Simulation summary

Q: What does r2SCAN on HSE06 geometries give for a nearest-neighbor P_N–Cd_Ga pair in wurtzite GaN (charge 0, spin 1/2, about Cs symmetry, nucleus: Cd with 3 N at 2.12 to 2.13 Å and 1 P at 2.42 Å, part of the defect, 2.42 Å from the atom with the most spin)?
A: The net spin within the atom's Voronoi cell is 0.090 electrons.